Calculated properties

NaEu2O3 [No. 71] by r²SCAN => shear modulus 52 GPa, Young's modulus 132 GPa
A15 V3Sb [No. 223] by GGA-PBE => shear modulus 80 GPa, Young's modulus 207 GPa
ReTeS [No. 216] by r²SCAN => shear modulus 48.7 GPa, Young's modulus 121 GPa
YPtSi [No. 62] by r²SCAN => shear modulus 68 GPa, Young's modulus 176 GPa
CsPt [No. 194] by r2SCAN+rVV10 => shear modulus 12 GPa, Young's modulus 33 GPa
CaAlSi [P63/mmc] by r²SCAN => shear modulus 42 GPa, Young's modulus 102 GPa
sulvanite-type Cu3VSe4 by r2SCAN+rVV10 => shear modulus 25 GPa, Young's modulus 62 GPa
W3P2 [P-4m2] by r²SCAN => shear modulus 130 GPa, Young's modulus 335 GPa
ZrMnPd2 [No. 225] by r²SCAN => shear modulus 31 GPa, Young's modulus 87 GPa
Rb2AuBi [P63/mmc] by r2SCAN+rVV10 => shear modulus 11 GPa, Young's modulus 28 GPa
CsReF5 [No. 12] by r²SCAN => shear modulus 16 GPa, Young's modulus 40 GPa
spinel NiCo2S4 by GGA-PBE => shear modulus 53 GPa, Young's modulus 139 GPa
antiperovskite Sr3SbN [No. 221] by r²SCAN => shear modulus 41.6 GPa, Young's modulus 98 GPa
NpOS [No. 129] by r²SCAN => shear modulus 70 GPa, Young's modulus 181 GPa
Ba5(O2)4(OH)2 [No. 1] by r²SCAN => shear modulus 32 GPa, Young's modulus 81.3 GPa
HgAs2O6 [P-31m] by r2SCAN+rVV10 => shear modulus 48 GPa, Young's modulus 129 GPa